Calculated properties

- clean Ru(0001) vs. amorphous Al$_2$O$_3$ with 7.2 OH/nm², initial uptake of tricarbonyl(trimethylenemethane)ruthenium after the inhibitor 3-hexyne (100 Pa; a full layer wherever it stays), precursor pressure of 10 Pa: transition-state theory on optB88-vdW//r2SCAN+rVV10 (no better than guessing on published processes) (remark: r2SCAN+rVV10 missed its lab check on sticking probabilities; first steps on ideal surfaces, not a film's selectivity; one patch of a glass that a learned potential made; the limits are for a further step that takes 1 s or no time; the slab has a lower form; this approach missed its lab check on selectivity; uptake on Ru(0001) is rough) lower limit of the common logarithm of the Ru(0001)-to-Al$_2$O$_3$ uptake-rate ratio at 150 °C -15.4, lower limit of the common logarithm of the Ru(0001)-to-Al$_2$O$_3$ uptake-rate ratio at 250 °C -12.4, lower limit of the common logarithm of the Ru(0001)-to-Al$_2$O$_3$ uptake-rate ratio at 350 °C -10.3, log10(uptake rate on Ru(0001) / uptake rate on Al$_2$O$_3$) at 150 °C, upper limit -12.0, log10(uptake rate on Ru(0001) / uptake rate on Al$_2$O$_3$) at 250 °C, upper limit -9.6, log10(uptake rate on Ru(0001) / uptake rate on Al$_2$O$_3$) at 350 °C, upper limit -7.0